Calculated properties

Task: estimate the HSE06 result for phosphorus nitride imide in #9.
Answer: theoretical direct band gap 6.63 eV

Task: estimate the HSE06 result for lithium perchlorate in #62.
Answer: theoretical direct band gap 8.43 eV and density ρ 2.40 g/cm^3
As measured, LiClO4 (Pnma) has a density of 2.4284 g/cm³ (298 K).

Q: What does HSE06 give for Cs3VO(CO3)(O2)2 in Cm?
A: The theoretical direct band gap is 4.21 eV.

Task: estimate the HSE06+D3 result for HgICl in #25.
Answer: theoretical direct band gap 1.90 eV, density ρ 6.05 g/cm^3 and ΔE vs. competing phases 38 meV/atom

Task: estimate the HSE06 result for Pr4O5Se in #8 (remark: 4f levels left out).
Answer: theoretical direct band gap 4.52 eV

Q: What does HSE06 give for calcium niobium oxynitride in #9?
A: The theoretical direct band gap is 3.41 eV.

Task: estimate the HSE06 result for CsSCN in Pnma.
Answer: theoretical direct band gap 5.52 eV

Q: What does HSE06 give for lead oxymolybdate in #12?
A: The theoretical direct band gap is 4.07 eV.

Task: estimate the HSE06 result for TlAgHgTe2 in Pnma.
Answer: theoretical direct band gap 0.91 eV

Task: estimate the HSE06 result for NaMn2AuP2 in I4mm.
Answer: theoretical direct band gap 1.03 eV

Task: estimate the HSE06 result for Ba2H3Cl in P-3m1.
Answer: theoretical direct band gap 3.53 eV

Q: What does HSE06 give for AuSbI4 in #12?
A: The theoretical direct band gap is 2.25 eV.

Q: What does HSE06 give for Li3LuF6 in #5?
A: The theoretical direct band gap is 9.42 eV.

Q: What does HSE06 give for CsGeIBr2 in #144?
A: The theoretical direct band gap is 1.56 eV and the theoretical Eg (with SOC) is 1.50 eV.

Q: What does HSE06 give for Li2Ge4O9 in Pca21?
A: The theoretical direct band gap is 4.89 eV.

Q: What does HSE06 give for NaTaMoO6 in R3?
A: The theoretical direct band gap is 3.39 eV and the theoretical Eg (with SOC) is 3.33 eV.